At the r2SCAN meta-GGA level, the (001) surface of ullmannite NiSbS (6.0 Å thick) shows a density of electronic states g(E) within roughly 0.2 eV on either side of the Fermi level of 0.669 states/eV per atom.